DFT results

HfZrTiSe6 (P312, no. 149) by r2SCAN+rVV10 -> cell volume per atom 24.4 Å^3/atom